DFT results

Q: What does r²SCAN+rVV10 give for the band of the skeletal bend at SiH bonded to two N and O (mixed with the skeletal bend at N bonded to two C, Hf and Si; one mode per cell) at the reacting site after the step Hf-O-H* + SiH(NMe2)3 → Hf-O-SiH(NMe2)2* + HNMe2 (earlier: HfCl4 binds at O-H and loses Cl as HCl, then H2O replaces the grafted group's Cl with OH, releasing HCl (three times)) on (101)-oriented alpha-cristobalite SiO$_{2}$ with 4.9 Q3 Si-OH surface sites per nm² (1.6 nm² per periodic cell) (remark: not checked against measurements; the product may have lower forms)?
A: The per-cell infrared absorption intensity for light polarized normal to the surface is 8.9 km/mol.